Formula	Case	Method	Remark	Bader charge on the attacked S atom [e]	Bader charge on the leaving S atom [e]	Partial charge (Bader) on the molecule's Br [e]	Bader charge on the transferred H atom [e]
GeS$_2$ in the amorphous state	reaction S-S + HBr → S-Br + H-S of one molecule with one S-S bond, at one 2.06 Å bond picked for a low transition state, with the attacked S bonded to 1 S and 1 Ge, and the leaving S to 2 S at an angle of 107° to the bond, with the molecule beside it, before it reacts	r2SCAN+rVV10	a learned potential made the glass	-0.35	0.02	-0.24	0.17